Simulation summary

Co (space group Fm-3m, no. 225), [11-2]-oriented open step edge on the (111) face, unreconstructed, one layer high, from the vicinal (243) surface with terraces 7.3 Å wide
functional: PBEsol
remark: such dipoles came out smaller than the few measured ones
step dipole moment per repeat unit (positive when it reduces the work function): 0.443 D

TiN (space group Fm-3m, no. 225), open step edge running parallel to [11-2] on Ti-terminated (111) terraces, unreconstructed, one layer high, from the vicinal (7 11 9) surface with terraces 13.4 Å wide, lowest-energy edge termination in PBEsol at midway chemical potentials, whose least coordinated atom is Ti with 3 neighbours, with 1 more N atom per period than the crystal and its terraces would have
functional: RPBE on rescaled PBEsol geometries
remark: such dipoles came out smaller than the few measured ones
step dipole moment per repeat unit (positive when it reduces the work function): 0.895 D

Ti (space group P6_3/mmc, no. 194), [1-100]-oriented open step edge on the (0001) face, unreconstructed, one layer high, from the vicinal (1 1 -2 11) surface with terraces 8.0 Å wide, mean of two alternating steps
functional: PBEsol
remark: such dipoles came out smaller than the few measured ones
step dipole moment per repeat unit (positive when it reduces the work function): 0.742 D